[optB88-vdW//rev-vdW-DF2] SiH3CH3* → CH3* + SiH3* on Ni/Si-terminated NiSi(111) (remark: the same calculation in rev-vdW-DF2 missed its lab check): energy barrier for the surface reaction from the adsorbed initial state = 1.41 eV, transition-state energy relative to the gas-phase reactant = 0.99 eV
[r²SCAN] wurtzite AlN with Li on 2.08% of the cation sites and Ti on 4.17% of the cation sites, stress-free, one quasi-random Al45Ti2LiN48 cell, single domain (remark: the same calculation in r2SCAN+rVV10 missed its lab check): 33 component of the piezoelectric strain tensor d = 6.0 pm/V, 31 component of the piezoelectric strain tensor d = -2.3 pm/V, 15 component of the piezoelectric strain tensor d = -2.3 pm/V, thin-film piezoelectric coefficient d33,f along c, substrate-clamped = 4.51 pm/V
[rev-vdW-DF2] CHCHCHCHC adsorbed on Si-terminated PtSi(011) (axes b < a < c) (remark: this method missed its lab check; the surface itself rearranges): formation energy (reference species: CH4(g), H2(g)) = 6.03 eV
[r2SCAN+rVV10] Lu-doped wurtzite Al0.83Sc0.17N with Lu on 8.33% of cation sites, cell and ions relaxed to zero stress, single Al36Sc8Lu4N48 SQS cell: volume/cation = 22.76 Å^3, unit-cell c/a ratio = 1.552, ū (cell-averaged internal parameter) = 0.3908
[PBEsol ΔSCF on r2SCAN+rVV10 geometries] bare, unpassivated (10-10) AlN (remark: its lab check passed, but had no case like this): N 1s core-level binding energy of an interior atom about 4 Å below the surface (relative to vacuum, calibrated against one experimental peak) = 401.35 eV
[r²SCAN] rock-salt TiC (space group Fm-3m), F migration by the interstitial mechanism, path: the lowest for long-range travel (remark: not checked against measurements): migration barrier E_m = 4.73 eV
[r2SCAN+rVV10//rev-vdW-DF2] reaction Al(C2H5)* + H* → Al* + C2H6* on Al-terminated θ-CuAl2(001) (remark: the same calculation in rev-vdW-DF2 missed its lab check; a lower minimum lies just before the saddle): activation energy E_a (reference: reactants adsorbed separately) = 1.45 eV
[r2SCAN-D4//ωB97X-D3(BJ)] the gas-phase dissociation 4-CF3C6H4NH2 → C7H6F2N (SMILES Nc1ccc([C](F)F)cc1) + F, parent molecule: 4-(trifluoromethyl)aniline (remark: not checked against measurements): bond dissociation energy at 0 K = 4.91 eV
[PBEsol with a finer k-mesh on r2SCAN+rVV10 geometries] MFM capacitor at V = 0 (film: Pca21 Hf0.5Zr0.5O2 (001), both electrodes: W (110)), 8 cation planes thick, ordered alloy, bcc W strained to fit the film, abrupt single-domain model, polarization counted from cubic fluorite, with Nb in place of all the outermost cations and 1/2 O added for each outermost cation at its top interface, at the top electrode (remark: the same calculation in r2SCAN+rVV10 missed its lab check; includes any change in the interface's bonding): Φ_n(P away from electrode) − Φ_n(P toward electrode) = 0.19 eV
[harmonic transition-state theory on optB88-vdW//rev-vdW-DF2] elementary step SiH4* + * → SiH3* + H* on W(110) (remark: the same calculation in rev-vdW-DF2 missed its lab check on barriers; it probably has a faster way to split): log10 of the forward rate constant in s⁻¹ at 200 °C = 12.8, log10 of the forward rate constant in s⁻¹ at 300 °C = 12.9, log10 of the forward rate constant in s⁻¹ at 400 °C = 12.9, log10 of the reverse rate constant in s⁻¹ at 300 °C, per site at unit coverages = 9.8, reactive sticking coefficient at 300 °C (log10) = 0.0
[r2SCAN-D4//ωB97X-D3(BJ)] electron-impact ion-pair formation from gas-phase C2HCl3 giving CCl2CCl⁺ and H⁻, parent molecule: trichloroethylene (remark: not checked against measurements): thermochemical threshold at 0 K = 12.55 eV
[r²SCAN] non-crystalline Ga-Zn oxide of metal composition Ga:Zn = 1:1, Ga atom (neighbours O at 1.83, 1.84, 1.87 and 1.93 Å; nearest metal Zn at 3.07 Å; 4.59 Å from the defect) at an O vacancy (charge +1; the missing O was bonded to 2 Ga and 1 Zn; nearest metals Ga at 1.7 Å, Ga at 2.9 Å, Zn at 3.0 Å, Ga at 3.0 Å and Ga at 3.7 Å) (remark: a learned potential made the glass; this form is never the stable one in HSE06): local s spin magnetization inside the PAW sphere = 0.005 electrons, p-electron spin moment of the atom within its PAW sphere = 0.002 electrons, d-orbital spin population in the atom's PAW sphere = 0.001 electrons
[r2SCAN+rVV10//rev-vdW-DF2] CoH(PF3)3 adsorbed on Co/Si-terminated CoSi(100) precovered with 15.4 Si per nm², 1.56 nm² cell (remark: the same calculation in rev-vdW-DF2 missed its lab check on clean surfaces; the energy of spin polarization is rev-vdW-DF2's; the layer is metastable; the slab's lower magnetic state isn't used): ΔΔE_ads vs. clean surface (positive = weaker binding) = 0.66 eV
[PBEsol ΔSCF on r2SCAN+rVV10 geometries] β-Si3N4(0001) (6.0 NH2/nm², 6.0 NH/nm²), I atom (bonded to Si) of intact adsorbed SiH2I2, surface concentration Γ = 0.67 nm⁻² (remark: not checked against measurements): I 3d5/2 core-level shift (CLS) from the line of I bound to Si in gas-phase SiH2I2 = -2.75 eV
[rev-vdW-DF2//r2SCAN+rVV10] ZrCp2Me2 adsorbed on α-cristobalite SiO2(101) with 4.9 single silanols per nm², non-dissociative adsorption, θ = 0.61 nm⁻² (remark: the same calculation in r2SCAN+rVV10 missed its lab check): E_ad (negative values indicate attraction to the surface) = -0.74 eV
[RPBE//rev-vdW-DF2] the reaction Co(CO)(NO)* → Co(CO)* + NO* on Si-terminated CoSi2(111) (remark: this method puts whole depositions too far uphill): energy of reaction with all species adsorbed separately = -0.22 eV
[LDA] polar orthorhombic HfO2 with both Sn substitution (3.12% of cation sites) and uncompensated O-site vacancies (3.12% of O sites), σ = 0, one Hf31SnO62 SQS supercell, coherent polarization reversal with polar/spacer layer exchange (remark: not checked against measurements; another path to the same state is lower): ferroelectric switching barrier = 133.0 meV per formula unit
[PBEsol on rescaled r2SCAN geometries] NbAs (space group I41md), free-standing 1.77 nm thick (001) film, 12 atomic layers, unlike faces with the top one Nb-terminated, with 8.3 O atoms/nm² adsorbed in an ordered layer on the top face, 300 K, current along the less conductive in-plane <100> axis (remark: not checked against measurements): conductance per unit width in the ballistic limit (Fermi energy shifted by -0.2 eV) = 7.06 G₀/nm, conductance per unit width in the ballistic limit (Fermi energy shifted by -0.1 eV) = 6.36 G₀/nm, conductance per unit width in the ballistic limit (Fermi energy shifted by +0.1 eV) = 4.78 G₀/nm, conductance per unit width in the ballistic limit (Fermi energy shifted by +0.2 eV) = 5.36 G₀/nm
[rev-vdW-DF2] step in which adsorbed MoF2 and adsorbed H react to give adsorbed MoF and adsorbed HF on Mo(321) (remark: this method missed its lab check; the path may rise further; only an estimate, as no saddle converged): activation energy E_a (reference: reactants adsorbed separately) = 2.05 eV
[RPBE//r2SCAN+rVV10] Co(0001) with 1.2 I per nm² on its terrace, etch step *Co + *I → CoI(g) (the Co is an adatom, and takes I from the terrace), 0.84 nm² cell (remark: not checked against measurements; a higher saddle may lie on the way): barrier height = 0.13 eV, reverse activation energy from the adsorbed products = 0.06 eV
[PBEsol on r2SCAN+rVV10 geometries] FE KNbO3 (tetragonal, P4mm, (001) orientation) contacted on both sides by VN(001) electrodes shorted together, 17 cation planes thick, ending in NbO2, rock-salt VN strained to fit the film, abrupt single-domain model (remark: the same calculation in HSE06 missed its lab check; sensitive to the k-mesh; carriers spilled into the film in r2SCAN+rVV10, so barriers and fields reflect a pinned band edge, not the interface): Schottky barrier for electrons Φ_Bn (P away from the contact) = -0.37 eV, Schottky barrier for electrons Φ_Bn (P toward the contact) = -0.39 eV, hole Schottky barrier height with polarization pointing away from the interface = 1.91 eV, hole barrier Φ_h at the interface with positive bound polarization charge = 1.94 eV
[ωB97M-V//ωB97X-D3(BJ)] process SiCl2(OH2)(g) + e⁻ → SiCl(OH2)(g) + Cl⁺(g) + 2e⁻ (remark: not checked against measurements): thermochemical threshold at 0 K = 17.56 eV
[r2SCAN-D4//ωB97X-D3(BJ)] gas-phase ion-pair formation e⁻ + WCpH2 → WCpH⁺ + H⁻ + e⁻ (remark: not checked against measurements; a ground state's spin is unsure): thermochemical threshold at 0 K = 8.59 eV
[B2GP-PLYP-D3(BJ)//ωB97X-D3(BJ)] gaseous TiCl2(NH2), name: amidodichlorotitanium (remark: not checked against measurements): vertical ionization energy = 8.06 eV, IE_ad = 7.91 eV, vertical electron affinity (VEA) = 0.75 eV, electron affinity E(optimized neutral) − E(optimized anion) = 1.18 eV, E(neutral) − E(anion) at the anion's equilibrium geometry = 1.74 eV
[ωB97M-V//ωB97X-D3(BJ)] the gas-phase dissociation Mo(CO)4(CNMe)⁺ → Mo(CO)4 + CNMe⁺, CNMe: methyl isocyanide (remark: not checked against measurements; far from the other functionals): dissociation energy (T = 0 K) = 6.11 eV
[harmonic transition-state theory on optB88-vdW//rev-vdW-DF2] reaction TiCl4* + H* → TiCl3* + HCl* on Al-terminated Al3Ti(110) (remark: the same calculation in rev-vdW-DF2 missed its lab check on barriers): log10 of the site-normalized forward rate constant in s⁻¹ at unit coverages, 200 °C = -6.4, log10 of the site-normalized forward rate constant in s⁻¹ at unit coverages, 300 °C = -2.8, log10 of the site-normalized forward rate constant in s⁻¹ at unit coverages, 400 °C = -0.3, log10 of the reverse rate constant in s⁻¹ at 300 °C, per site at unit coverages = 10.0
[rev-vdW-DF2//r2SCAN+rVV10] NiF2(110) facet, reaction Ni* + F* + Hhfac(g) → Ni(hfac)* + HF(g) at a top Ni atom (originally bonded to 5 F), lateral cell area of 1.20 nm² (remark: not checked against measurements): reaction energy of the ligand's uptake = -0.64 eV
[CCSD(T)//ωB97X-D3(BJ)] gas-phase dissociative ionization e⁻ + MgEt(OH) → MgEt⁺ + OH + 2 e⁻ (remark: not checked against measurements): thermochemical threshold at 0 K = 11.21 eV
[GGA-PBEsol] Au4In2Rb (space group I4/mcm), at the r2SCAN equilibrium geometry: average carrier speed at the Fermi level = 8.61 ×10⁵ m/s
[r²SCAN] ZrO2 (space group Pca21), interstitial Co (remark: a lower state may be missing): local magnetic moment on the Co atom in charge state +1, within its PAW sphere = 1.81 μB, local magnetic moment on the Co atom in charge state 0, within its PAW sphere = 1.30 μB
[r2SCAN on r2SCAN+rVV10 geometries] clean Ir(111) surface, surface Ir atom (bonded to 9 Ir, and to Al of the adsorbate; level with the adsorbate-free surface's top heavy atom) beside intact adsorbed AlMeCl2, surface concentration Γ = 0.98 nm⁻²: ground-state Bader charge of Ir = -0.55 e, QTAIM charge of Ir in the presence of the core hole, including the hole's charge = -0.65 e
[HSE06 (relaxed in HSE06)] F on O's site in amorphous InGaZnO4 of low density (5.53 g/cm³), at an O site originally bonded to Zn at 1.84 Å, Zn at 1.87 Å, In at 2.11 Å (remark: a learned potential made the glass; not checked against measurements; one site in one model; may include the glass's own relaxation; the ion has left its site, so it's more like an interstitial near a neutral vacancy; includes a lasting rearrangement of the glass; the glass itself moved as HSE06 relaxed it): transition level (+/-) below E_c = -0.56 eV